Calculated properties

formula; system; functional; remark; result
SiMe3(NEt2) adsorbed on Si(100)-(2×1), with one H on each dimer atom; molecularly adsorbed at 0.85 per nm²; RPBE-D3//r2SCAN+rVV10; not checked against measurements; adsorption energy (negative if bound) -0.53 eV
butanal adsorbed on amorphous HfO2 with 6.7 OH per nm²; molecularly adsorbed at 0.84 per nm²; HSE06-D3//r2SCAN+rVV10; "not checked against measurements; one small patch, and a learned potential made the glass; a bond of the surface opens"; adsorption energy (negative if bound) -1.26 eV
Pd(acac)2 adsorbed on α-cristobalite SiO2(101) with 4.9 single silanols per nm²; molecularly adsorbed at 0.61 per nm²; RPBE-D3//r2SCAN+rVV10; the same calculation in r2SCAN+rVV10 missed its lab check; adsorption energy (negative if bound) -1.38 eV
cyclo[CH2CH2CH2CH2CH2] adsorbed on Hf/N-terminated HfN(100); -; r2SCAN+rVV10//rev-vdW-DF2; "the same calculation in rev-vdW-DF2 missed its lab check; the program warned about an electronic state"; "adsorption energy E_ads (negative = bound) -0.59 eV; formation energy relative to CH4(g) and H2(g) 3.33 eV"
CH3CH2OH adsorbed on (0001)-oriented Ru precovered with ethylbenzene at 1.3 × 10¹⁴ molecules/cm²; 1.59 nm² cell, PhEt: ethylbenzene; r2SCAN+rVV10//rev-vdW-DF2; the same calculation in rev-vdW-DF2 missed its lab check on clean surfaces; adsorption energy E_ads (negative = bound) -0.85 eV
SiH3(NEt2) adsorbed on hydroxylated monoclinic ZrO2(-111), with 4.5 bridging OH per nm²; coverage 0.75 per nm², intact; HSE06-D3//r2SCAN+rVV10; "not checked against measurements; a bond of the surface opens"; adsorption energy (negative if bound) -2.27 eV
BCl3 on p(2×1)-O/Mo(110), 0.5 ML O in threefold hollows; molecularly adsorbed at 0.89 per nm²; r2SCAN+rVV10; "not checked against measurements; at best metastable, as a reacted form is lower in r2SCAN+rVV10"; adsorption energy (negative if bound) -0.53 eV
SiHF3 adsorbed on Si-terminated C54-TiSi2(111); -; rev-vdW-DF2; "this method missed its lab check; a pose with a barely broken bond is lower; some starts fell apart, so it may be short-lived"; "adsorption energy E_ads (negative = bound) -0.19 eV; reaction energy to form it from the gases HF, SiH4 and H2 -4.10 eV"
atomic F adsorbed on TiN(111), with a full layer of O in the places of the next N, and H on one O in three; θ = 1.08 nm⁻²; RPBE; "not checked against measurements; an idealized termination; a bond of the surface opens"; "adsorption energy (negative if bound) -4.39 eV; adsorption energy using one-half the total energy of free F2 as the zero -3.40 eV"
H2 adsorbed on Ru/Si-terminated CsCl-type RuSi(110); -; rev-vdW-DF2; this method missed its lab check; adsorption energy E_ads (negative = bound) -0.35 eV
Zn(iPr)2 adsorbed on hydroxylated α-Al2O3(0001), with 15.3 bridging OH per nm²; molecularly adsorbed at 0.73 per nm²; rev-vdW-DF2//r2SCAN+rVV10; not checked against measurements; adsorption energy (negative if bound) -0.69 eV
CH3CHCH2 adsorbed on Rh(111); -; RPBE//rev-vdW-DF2; the same calculation in rev-vdW-DF2 missed its lab check; "adsorption energy E_ads (negative = bound) -0.29 eV; formation energy relative to CH4(g) and H2(g) 2.75 eV"